Q: What does r2SCAN+rVV10 give for NaCl-type tin selenide?
A: The magnetization M is 0.0 μB per atom.

Task: estimate the PBE result for tetragonal Ba3ScSe4Cl in I4/mcm.
Answer: mass per unit volume 4.72 g/cm³ and cohesive energy per atom 4.45 eV/atom

Q: What does PBE give for tetragonal V2Ga in I4/mcm?
A: The bulk elastic modulus is 153 GPa.

Q: What does r2SCAN+rVV10 give for orthorhombic Na2FeBr4 in Cmmm?
A: The E_f is -1.3 eV/atom.